First-principles data

| formula | space group | system | theory | remark | result |
|---|---|---|---|---|---|
| NbPd12Al3 | P4/mmm, no. 123 | - | LAK | doubtful: it includes the strain energy of another functional's geometry | formation energy from the elements -0.45 eV/atom |
| ordered Sn0.25Ge0.125Si0.625 | P3m1, no. 156 | antimony substitutional on germanium (Sb_Ge) (site 2 of 2), sublattice concentration 1/6 | PBEsol | - | calculated occupied-unoccupied gap 0.000 eV |
| anticotunnite Cs2S | - | (010) surface, 13.2-Å-thick slab | PBEsol | - | surface energy σ 0.21 J/m^2 |
| Mg2Pd3Sn2 | R3m | - | optB86b-vdW | - | N(E) within ~0.4 eV of E_F 0.381 states/eV per atom |
| MoSTe | P63mc, no. 186 | nitrogen substitutional on sulfur (N_S), sublattice concentration 1/8 | r2SCAN+rVV10 | doubtful: the moment doesn't fit the electron count, so bands are partly filled on this k-mesh | total spin magnetic moment of the cell 0.556 Bohr magnetons; largest atomic spin magnetic moment 0.137 Bohr magnetons |
| Ag6Cu5Al | Amm2, no. 38 | neutral copper monovacancy (V_Cu) (next to 7 Ag and 5 Cu), 36-atom cell, chemical potentials of the pure elements | r2SCAN+D3(BJ) | - | formation enthalpy 0.83 eV |
| BeCdSe2 | P-4m2 | neutral Cd vacancy, 32-atom cell | PBEsol+D3 | doubtful: the moment doesn't fit the electron count, so bands are partly filled on this k-mesh | total spin magnetic moment of the cell 1.525 Bohr magnetons; largest atomic spin magnetic moment 0.133 Bohr magnetons |
| Pd4Au7 | P-1, no. 2 | (100) surface, 9.6-Å-thick slab | LDA | doubtful: it includes the strain energy of another functional's geometry | surface energy σ 1.83 J/m^2 |